Simulation summary

r2SCAN+rVV10 run on NbTl₃Se₄ (space group I4̄3m) finished: volume per atom = 30.4 Å^3/atom
r2SCAN+U run on FeMnLiO₄ (space group Imma) finished: volume per atom = 10.1 Å^3/atom
r2SCAN run on Rh₃Zr₇ (space group P6₃mc) finished: volume per atom = 20.9 Å^3/atom
r2SCAN run on strontium pyroantimonate (Sr₂Sb₂O₇) (space group Imma) finished: volume per atom = 13.7 Å^3/atom
r2SCAN run on AuPdO₂ (space group C2/m) finished: volume per atom = 13.9 Å^3/atom
r2SCAN+rVV10 run on Bi₅In₄LaBa₃K (space group Pc) finished: volume per atom = 35.0 Å^3/atom
r2SCAN+rVV10 run on wurtz-stannite CdCu₂SiSe₄ finished: volume per atom = 22.1 Å^3/atom
r2SCAN run on L11 NiCu (space group R-3m) finished: volume per atom = 10.9 Å^3/atom